transition-state theory on r2SCAN+rVV10 run on TiN(111):NH (one NH in each N site of the next layer to grow), MoOCl4 adsorbed, supercell area 0.93 nm², p_gas = 10 Pa (remark: not checked against measurements; crowded by its periodic images; the adsorbed molecule is an ion) finished: common logarithm of the fraction of sites occupied by the intact molecule at equilibrium at 250 °C, disregarding reactions = 0.0
transition-state theory on HSE06-D3(BJ)//r2SCAN+rVV10 run on a-SiO2 with a surface OH coverage of 4.1 per nm², MoCl5 adsorbed on a full inhibitor layer of octylphosphonic acid (bound by OctPO3H2 + OH* → PC8H18O3* + H2O; 4.1 per nm²), less one molecule per cell,, supercell area 1.45 nm², p_gas = 10 Pa (remark: not checked against measurements; one patch of a glass that a learned potential made; the reference layer relaxed to a lower form; the slab has a lower form; with estimated vibrations) finished: common logarithm of the fraction of sites occupied by the intact molecule at equilibrium at 400 °C, disregarding reactions = -7.0
transition-state theory on ωB97M-V//r2SCAN+rVV10 run on amorphous HfO2 with 6.7 F per nm², MoO2Cl2 adsorbed on a full inhibitor layer of (dimethylamino)trimethylsilane (bound by SiMe3(NMe2) + F* → C2H6N* + SiC3H9F; 2.5 per nm²), less one molecule per cell,, 1.19 nm² cell, gas at 10 Pa (remark: not checked against measurements; one patch of a glass that a learned potential made; the slab has a lower form; with estimated vibrations) finished: common logarithm of the fraction of sites occupied by the intact molecule at equilibrium at 400 °C, disregarding reactions = -4.5
transition-state theory on optB88-vdW//r2SCAN+rVV10 run on Ru(0001) (clean surface), tris(acetylacetonato)ruthenium adsorbed on a full inhibitor layer of bis(dimethylamino)dimethylsilane (bound by SiMe2(NMe2)2 → SiC6H17N2* + ½ H2; 1.9 per nm²), supercell area 1.57 nm², p_gas = 10 Pa (remark: not checked against measurements; with estimated vibrations) finished: common logarithm of the fraction of sites occupied by the intact molecule at equilibrium at 250 °C, disregarding reactions = -2.9
transition-state theory on r2SCAN+rVV10 run on W(110) (clean surface), bis(cyclopentadienyl)dihydridomolybdenum adsorbed on a full inhibitor layer of aniline (bound by aniline → C6H6N* + ½ H2; 2.7 per nm²), less one molecule per cell,, supercell area 1.48 nm², p_gas = 10 Pa (remark: not checked against measurements; with estimated vibrations) finished: common logarithm of the fraction of sites occupied by the intact molecule at equilibrium at 250 °C, disregarding reactions = 0.0
transition-state theory on r2SCAN+rVV10 run on β-Si3N4(0001) surface with 6.0 Cl atoms and 6.0 NH groups per nm², tricarbonyl(2,3-dimethylbutadiene)ruthenium adsorbed, supercell area 1.50 nm², p_gas = 10 Pa (remark: not checked against measurements) finished: common logarithm of the fraction of sites occupied by the intact molecule at equilibrium at 250 °C, disregarding reactions = -10.1
transition-state theory on r2SCAN+rVV10 run on amorphous Al2O3 with 7.2 F per nm², tricarbonyl(trimethylenemethane)ruthenium adsorbed on a full inhibitor layer of aniline (bound by aniline → aniline*; 0.9 per nm²), 1.11 nm² cell, gas at 10 Pa (remark: not checked against measurements; one patch of a glass that a learned potential made; the slab has a lower form; with estimated vibrations) finished: common logarithm of the fraction of sites occupied by the intact molecule at equilibrium at 250 °C, disregarding reactions = -7.3
transition-state theory on r2SCAN+rVV10 run on Cu(111) (clean surface), TiI4 adsorbed on a full inhibitor layer of aniline (bound by aniline → C6H6N* + ½ H2; 5.4 per nm²), less one molecule per cell,, supercell area 1.48 nm², p_gas = 10 Pa (remark: not checked against measurements; with estimated vibrations) finished: common logarithm of the fraction of sites occupied by the intact molecule at equilibrium at 400 °C, disregarding reactions = -11.0